{"formula": "reaction Ru(cymene)(tmm)* → Ru(CH2C(CH)CH2)(cymene)* + H* on Ru(0001)", "case": "cymene: p-cymene, tmm: trimethylenemethane", "xc": "rev-vdW-DF2", "remark": "this method puts whole depositions too far uphill", "reaction energy with each species adsorbed separately [eV]": -2.90}
{"formula": "amorphous Ta2O5 film surface with an areal OH density of 4.7/nm²", "case": "MoO2Cl2 adsorbed on a full inhibitor layer of aniline (bound by aniline + OH* → C6H6N* + H2O; 3.9 per nm²), less one molecule per cell,, 1.27 nm² cell", "xc": "optB88-vdW//r2SCAN+rVV10", "remark": "not checked against measurements; one patch of a glass that a learned potential made; the slab has a lower form", "non-dissociative adsorption energy (negative if bound) [eV]": -0.70}
{"formula": "reaction Rh(C2H4)2(Cp)* + O* → Rh(cyclo[CCHCHCHCH])(C2H4)2* + OH* on Rh(111) precovered with 10.2 O per nm²", "case": "1.57 nm² cell", "xc": "harmonic transition-state theory on RPBE//rev-vdW-DF2", "remark": "includes a transfer of charge that depends on the cell, and is probably overstated; may be too fast, as any rise to the separated fragments isn't counted", "log10 of the forward rate constant in site⁻¹ s⁻¹ at 200 °C and unit coverages": 1.7, "log10 of the forward rate constant in site⁻¹ s⁻¹ at 300 °C and unit coverages": 3.6, "log10 of the forward rate constant in site⁻¹ s⁻¹ at 400 °C and unit coverages": 5.0}
{"formula": "AB-type thermal ALD process for CoSi2 on Si-terminated CoSi2(111) (A = Co(iPr-dad)2, B = SiH3CH3)", "case": "doses: 10 Pa for 2 s then 100 Pa for 10 s, with 5 s purges, iPr-dad: 1,4-diisopropyl-1,4-diazabutadiene", "xc": "a mean-field microkinetic model on RPBE//rev-vdW-DF2 (worse than guessing on published processes)", "remark": "this model missed its lab check; growth from the precursor alone may be false; the model has no sink for the precursor's carbon, so any that stays limits growth; no growth of CoSi2; that may be false, as this functional puts deposition too far uphill; not yet steady", "net per-cycle Co growth at 400 °C [atoms/nm²]": 0.00, "net per-cycle Si growth at 400 °C [atoms/nm²]": 0.00}
{"formula": "Hf-doped wurtzite AlN with Hf on 6.25% of cation sites and charge-compensating vacancies on 2.08% of cation sites", "case": "stress-free, one quasi-random Al44Hf3N48 cell", "xc": "r2SCAN+rVV10", "remark": "the same calculation in HSE06 missed its lab check", "computed bandgap (counting any defect levels) [eV]": 3.18}
{"formula": "clean (10-10) face of GaN in which one aluminum atom occupies the nearest like surface site sharing no bond with the reaction site", "case": "reaction NH3(g) → NH2* + H* (dissociative adsorption; NH2 goes to the Ga atom and H to the N atom) at two bonded surface atoms (bare Ga and bare N), 1.32 nm² cell", "xc": "r2SCAN+rVV10", "r(N-Ga), bond formed, in the product geometry [Å]": 1.86, "r(H-N), bond formed, in the product geometry [Å]": 1.02}
{"formula": "amorphous In-Ga-Zn-O (In:Ga:Zn = 2:3:1)", "case": "O atom (bonded to 3 Ga; 3.95 Å from the defect) at interstitial H (charge -1; as a hydroxyl; nearest metals Ga at 2.3 Å, Ga at 2.4 Å, Ga at 2.5 Å, In at 2.5 Å and In at 2.8 Å)", "xc": "r²SCAN", "remark": "such values missed their lab check; a learned potential made the glass; it may ionize in a larger cell; metals trap two of the electrons, and in HSE06 such forms are almost never as stable as charge +1", "¹⁷O quadrupole coupling C_Q (eQV_zz/h) [MHz]": 4.85, "ηQ": 0.32}
{"formula": "β-Si3N4(0001) with 6.0 NH2 and 6.0 NH per nm²", "case": "reaction N-Hf(NMe2)3* + NH3 → N-Hf(NH2)(NMe2)2* + HNMe2 (co-reactant's ligand exchange; following N-H* + Hf(NMe2)4 → N-Hf(NMe2)3* + HNMe2; the grafted Hf is bonded to one NH and one NH2 of the surface), 1.50 nm² cell", "xc": "r2SCAN+rVV10", "Bader net atomic charge on the reacting Hf atom, transition state [e]": 2.49, "Bader net atomic charge on the reacting H atom, transition state [e]": 0.48}
{"formula": "the gas-phase abstraction Al(CH3)2Cl + OH → Al(CH2)(CH3)Cl + H2O", "xc": "ωB97X-D3(BJ)", "ΔS of reaction at 1 bar and 298 K [J/(mol K)]": 4.5, "ΣZPE(products) − ΣZPE(reactants) [kJ/mol]": 1.0}
{"formula": "HfO2, tetragonal, S.G. P42/nmc, 3.12% of cation sites occupied by Sn", "case": "stress-free, one quasi-random Hf31SnO64 cell", "xc": "GGA-PBEsol", "remark": "not checked against measurements", "average high-frequency dielectric constant ε∞": 5.18}
{"formula": "LuOsB2", "sg": "Pnma", "case": "r2SCAN structure, axes b < a < c", "xc": "HSE", "ballistic conductance per unit area across the (111) plane [×10¹⁵ S/m²]": 0.186}
{"formula": "Cu", "sg": "Fm-3m", "case": "step along [011] on the (100) surface, unreconstructed, one layer high, from the vicinal (11 -1 1) surface with terraces 13.9 Å wide, mean over the Cu atoms with 8 neighbours within 3.03 Å", "xc": "GGA-PBEsol", "z − z_bulk (z along the outward normal of the vicinal surface) [Å]": -0.06, "average change from bulk in the lengths of bonds to neighboring atoms [%]": -0.9, "centre of the occupied d band (εd − EF) [eV]": -2.46}
{"formula": "amorphous HfO2 film surface with an areal OH density of 6.7/nm²", "case": "bis(ethylcyclopentadienyl)ruthenium adsorbed on a full inhibitor layer of acetylacetone (enol) (bound by Hacac + OH* → C5H7O2* + H2O; 3.3 per nm²), less one molecule per cell,, 1.19 nm² cell, gas at 10 Pa", "xc": "transition-state theory on r2SCAN+rVV10", "remark": "not checked against measurements; crowded by its periodic images; one patch of a glass that a learned potential made; with estimated vibrations", "log10 θ_mol,eq (fractional, non-reactive) at 250 °C": -7.5}
{"formula": "SiH(ads) on W(110)", "case": "1.14 nm² cell", "xc": "optB88-vdW//rev-vdW-DF2", "average formation energy per adsorbed species at 0.9 per square nanometre, relative to SiH4 and H2 in the gas phase [eV]": -1.54, "average formation energy per adsorbed species at 2.6 per square nanometre, relative to SiH4 and H2 in the gas phase [eV]": -1.57, "average formation energy per adsorbed species at 5.3 per square nanometre, relative to SiH4 and H2 in the gas phase [eV]": -1.60, "average formation energy per adsorbed species at 7.9 per square nanometre, relative to SiH4 and H2 in the gas phase [eV]": -1.54, "average formation energy per adsorbed species at 10.5 per square nanometre, relative to SiH4 and H2 in the gas phase [eV]": -1.35, "average formation energy per adsorbed species at 12.3 per square nanometre, relative to SiH4 and H2 in the gas phase [eV]": -1.11}
{"formula": "HCO adsorbed on N-terminated ε-TaN(10-11)", "xc": "r2SCAN+rVV10//rev-vdW-DF2", "remark": "the same calculation in rev-vdW-DF2 missed its lab check", "energy of formation from CH4(g), H2O(g) and H2(g) [eV]": -0.67}
{"formula": "platinum (Pt)", "sg": "Fm-3m", "case": "freestanding (111) thin film (t = 1.81 nm), 8 atomic layers, 300 K, current along [10-1]", "xc": "GGA-PBEsol", "remark": "not checked against measurements", "ballistic Landauer conductance per unit width at μ − EF = -0.2 eV [G₀/nm]": 43.3, "ballistic Landauer conductance per unit width at μ − EF = -0.1 eV [G₀/nm]": 46.0, "ballistic Landauer conductance per unit width at μ − EF = +0.1 eV [G₀/nm]": 38.1, "ballistic Landauer conductance per unit width at μ − EF = +0.2 eV [G₀/nm]": 32.0}
{"formula": "wurtzite GaN", "sg": "P63mc", "case": "O on N's site, charge +1, no free-carrier scattering, 1e20 defects/cm³, averaged over directions", "xc": "r2SCAN + T-matrix and Boltzmann transport", "remark": "this method missed its lab check on dopants that give free carriers; the defect's scattering is probably a little low", "lattice contribution to the thermal conductivity at 200 K [W/m-K]": 320, "lattice contribution to the thermal conductivity at 400 K [W/m-K]": 144, "lattice contribution to the thermal conductivity at 600 K [W/m-K]": 94.0}
{"formula": "monoclinic (P21/c) ZrO2 with Al on 12.5% of the cation sites and Nb on 12.5% of the cation sites", "case": "stress-free, one quasi-random Zr24Al4Nb4O64 cell", "xc": "HSE06 on r2SCAN+rVV10 geometries", "remark": "not checked against measurements", "energy difference from the polar Pca2_1 phase, E − E(Pca2_1) [meV per formula unit]": -58.6}
{"formula": "4H-silicon carbide", "sg": "P63mc", "case": "Hf at the C position, 4H polytype, hexagonal (h) C site, charge +2, Hf relaxed off the site, like an interstitial beside a vacancy, no free-carrier scattering, 1e20 defects/cm³, averaged over directions", "xc": "PBEsol (partly with r2SCAN force constants) + T-matrix and Boltzmann transport", "remark": "the same calculation in r2SCAN missed its lab check on dopants that give free carriers; from a small supercell, whose images affect the defect strongly", "lattice thermal conductivity at 300 K with defect scattering from the mass difference only [W/m-K]": 128}
{"formula": "gaseous SnCl2I⁻", "case": "singlet, anion of: dichloroiodotin", "xc": "ωB97X-D3(BJ)", "energy of zero-point vibrations [eV]": 0.064}
{"formula": "clean Mo(110)", "case": "reaction AlEt3 → AlEt2* + Et* (AlEt3 = triethylaluminium) at a full inhibitor layer of (dimethylamino)trimethylsilane (bound by SiMe3(NMe2) → SiC5H14N* + ½ H2; 2.0 per nm²), less one molecule per cell,, 1.54 nm² cell, gas at 10 Pa", "xc": "transition-state theory on optB88-vdW//r2SCAN+rVV10", "remark": "not checked against measurements; the product can fall back, so it assumes a further step that takes 1 s; with estimated vibrations", "log10 of net reaction events per site per second at 150 °C, disregarding competing reactions": 3.5, "log10 of net reaction events per site per second at 250 °C, disregarding competing reactions": 3.0, "log10 of net reaction events per site per second at 350 °C, disregarding competing reactions": 2.6}
{"formula": "α-cristobalite SiO2(101) precovered with 4.9 F/nm², with 1.2 O/nm² each then replaced by 2 F", "case": "1.63 nm² cell", "xc": "HSE06//r2SCAN+rVV10", "vacuum level shift relative to the unmodified surface, referenced to the electrostatic potential deep in the slab [eV]": 0.06}
{"formula": "bare amorphous InGaZnO4", "case": "surface Zn atom (bonded to 3 O, and to O of the adsorbate; 1.6 Å below the adsorbate-free surface's top heavy atom) beside reacted acetic acid (split into C2H3O2 (on In and Zn) and H (on O)), coverage 0.86 per nm²", "xc": "r2SCAN on r2SCAN+rVV10 geometries", "remark": "one small patch, and a learned potential made the glass; other products may be lower", "ground-state QTAIM charge of Zn [e]": 1.33, "Bader charge on Zn in the core-hole state, including the charge of the hole [e]": 1.91}
{"formula": "Al/1H-MoSe2 monolayer with one upper-face Se monovacancy (one Al atom, no substrate)", "case": "where it lands from above", "xc": "r2SCAN+rVV10", "QB(Al) [e]": 0.75, "Hirshfeld moment on Al [μB]": 0.81, "spin moment of the whole cell (N↑ − N↓) [μB]": 3, "shortest Al–Mo distance d_min [Å]": 2.74}